Computed values

Crystal & Case & Method & Remark & Harmonic vibrational frequency [cm-1] \\
\hline
α-cristobalite SiO$_{2}$(101) slab bearing 4.9 single silanols (≡Si-OH) per square nanometer of surface & band of the Hf-O stretch of OH bonded to Hf (one mode per cell) at the reacting site before the step O-HfCl2(OH)* + H2O → O-HfCl(OH)2* + HCl (earlier: HfCl4 binds at O-H and loses Cl as HCl, then H2O replaces the grafted group's Cl with OH, releasing HCl), cell area 1.6 nm² & rev-vdW-DF2 & such values missed their lab check in r2SCAN+rVV10; less sure, as it couples to atoms that were held & 561 \\